Within ωB97X-D3(BJ), the vapor-phase conversion of Pt(CH3)2F4 and Al(CH3)3 into Pt(CH3)3F3 and Al(CH3)2F by exchange of ligands (remark: a species has a lower, rearranged form) is found to have a reaction entropy at 298 K and 1 bar of 1.6 J/(mol K) and a zero-point contribution to the reaction enthalpy of 10.2 kJ/mol. Within r²SCAN, O hopping between interstitial positions in Nb2N in P-31m (remark: not checked against measurements) is found to have a migration barrier for diffusion in three dimensions (without zero-point energy) of 2.70 eV and a migration barrier for diffusion in three dimensions (with zero-point energy) of 2.70 eV. Within r²SCAN, a Zn atom (bonded to 4 O and 1 H; to 4 O without the defect; 2.16 Å from the defect) at interstitial H (charge -1; as H on metal; nearest metals In at 1.8 Å, In at 2.1 Å, Zn at 2.2 Å, Zn at 2.4 Å and Zn at 3.2 Å) in In-Ga-Zn oxide (amorphous, 1:1:4 metal atomic ratio) (remark: such values missed their lab check; a learned potential made the glass; usually not the lowest form at this charge) is found to have a quadrupole coupling C_Q of ⁶⁷Zn of 24.0 MHz and a field-gradient asymmetry η of 0.77. the gas-phase ligand exchange Sc(MeCp)3 + AlCl3 → Sc(MeCp)2Cl + Al(MeCp)Cl2 was studied in r2SCAN-D4//ωB97X-D3(BJ) (remark: not checked against measurements), where its transition-state enthalpy at 298 K (relative to the separated reactants, singlet path, step 1 of 2) equals -91.7 kJ/mol.